Computed values

## Hf at the coincidence interface of Mo(110) with N-terminated TiN(111), one solute atom per 0.98 nm², matched at 14:13 surface cells, rotated by 0.8°, TiN strained by 0.2% and -2.7%
r2SCAN results
remark: not checked against measurements; an idealized interface, with no sites tried inside the TiN; the fracture surfaces are metastable
E_seg,FS (solute, bulk Mo substitutional site to TiN fracture surface, negative if bound): -3.82 eV

## As at the Σ19 (116)[1-10] symmetric tilt grain boundary in bcc Mo, one solute atom per 0.61 nm²
r2SCAN results
remark: not checked against measurements
solute energy at the most stable free-surface site on either side of the fracture, relative to substitutional solution in bulk Mo (negative = segregates): -3.42 eV